Calculated properties

When Bi2O2S (P-3m1) (-1% biaxial strain in the (0001) plane) is calculated with DFT-HSE06, the a-axis length is 3.914 Å, the c-axis length is 6.835 Å, the mass density is 8.828 g/cm³, the mean NN distance is 2.458 Å, the minimum first-shell distance around Bi is 2.334 Å and the longest Bi bond length in the first coordination shell is 2.364 Å.

When SnCu$_{2}$Y (Fm$\bar{3}$m) is calculated with r2SCAN+SOC, the electronic density of states near the Fermi level (within about 0.2 eV) is 0.256 states/eV per atom and the mean magnitude of the group velocity on the Fermi surface is 9.581 10⁵ m/s.

We ran DFT-PBEsol on tristrontium dibismuthide (P$\bar{3}$m1) and found that its enthalpy of formation is -0.91 eV/atom.

We ran DFT-HSE06 on Be$_{2}$Cd$_{3}$SSe$_{4}$ (R3m) and found that its computed direct band gap is 1.901 eV and its directional harmonic mean hole mass ⟨1/m$_{h}$*⟩⁻¹ is 0.438 mₑ.

We ran HISS+SOC on Rh$_{2}$Lu$_{2}$Sb (Immm) (in the La$_{2}$Rh$_{2}$Sb lattice) and found that its electronic density of states near the Fermi level (within about 0.2 eV) is 0.303 states/eV per atom.

We ran HSE06+D3 on O1-nickel dioxide (P$\bar{3}$m1) (sheared by +2.4% between the [1$\bar{1}$00] and [0001] axes) (remark: without LO-TO splitting) and found that its top zone-centre optical mode is 711 cm^-1.

We ran DFT-HSE06 on Fe$_{2}$Ag$_{2}$SeTe$_{3}$ (C2) (remark: not the ground state) and found that its computed E$_{g}$ is 0.00 eV.

We ran DFT-r2SCAN on RuMnTa$_{2}$ (Fm$\bar{3}$m) (remark: without LO-TO splitting) and found that its top zone-centre optical mode is 238 cm^-1.

We ran DFT-PBEsol on TiCoSi (P-62m) and found that its electronic density of states near the Fermi level (within about 0.2 eV) is 0.717 states/eV per atom.

When PtSnTiHfSe$_{8}$ (P2/m) is calculated with r2SCAN+D3(BJ), the V/N is 23.8 Å^3/atom.

When Au$_{3}$PSSe$_{3}$ (Cm) is calculated with PET-OMat-S (machine-learned potential) (remark: without LO-TO splitting), the top zone-centre optical mode is 411 cm^-1.

We ran DFT-HSE06 on Al$_{2}$CuZnPd$_{4}$ (Cmmm) and found that its lowest zone-centre optic mode frequency (negative when imaginary) is 34.81 cm^-1.

We ran PBEsol+DMFT on CuPt$_{2}$NiCo$_{2}$ (I4/mmm) and found that its largest long-lived d-shell local moment in the paramagnetic state is 1.384 μB, its largest instantaneous d-electron local moment is 1.823 μB and its quasiparticle mass enhancement 1/Z is 3.037.

We ran DFT-PBEsol on Ta5Ru (Cmmm) (+1.5% uniaxial strain along [100]) and found that its computed E$_{g}$ is 0.00 eV.

We ran DFT-r2SCAN on Al$_{3}$Cu$_{2}$AgZrSc$_{2}$ (Amm2) and found that its enthalpy of formation is -0.43 eV/atom.

We ran PET-OMAD-S (machine-learned potential) on CaCu2Ga3 (P6/mmm) (remark: without LO-TO splitting) and found that its top zone-centre optical mode is 247 cm^-1.